MACE-MPA-0 (machine-learned potential) gives a Br atom occupying an O lattice site in α-gallia [R3̄c] (1-in-24 replacement) an energy of substitution of 5.1 eV.
DFT-PBEsol gives the (100) surface of Ag2CuPS4 [I-4] (8.3 Å film) an ionization energy of 5.5 eV.
MS-PBEl predicts that the (11-20) surface of BaLaZn2Si2 [P-3m1] (8.5 Å film) has an average DOS within approximately ±0.2 eV of the Fermi level of 0.465 states/eV per atom.
DFT-PBEsol predicts that La₄AlSbSeS [P1̄] has a formation energy from the elements of -1.3 eV/atom.
DFT-PBEsol predicts that a Zr₄TaN₄(001) slab [I4/m] (9.2 Å thin film) has a surface formation energy of 1.8 J/m^2.
DFT-HSE06 gives CdCr2SnO6 [R3] a calculated maximum gap around the Fermi energy of 3.514 eV, a calculated occupied-unoccupied gap of 3.514 eV and a maximum local spin moment of 2.890 μ_B.
DFT-PBEsol predicts that a ScV₄Ru₅(110) slab [P4/mmm] (8.5 Å thin film) has a surface formation energy of 2.5 J/m^2.
DFT-r2SCAN gives CoPt₄Ni [P4/mmm] an average DOS within approximately ±0.2 eV of the Fermi level of 0.818 states/eV per atom, a spin polarisation near the Fermi level of -57.09 %, a polycrystalline shear modulus in the Voigt-Reuss-Hill approximation of 99.26 GPa, a VRH Young's modulus of 262.0 GPa, a C11 of 431.1 GPa and a C12 of 129.1 GPa.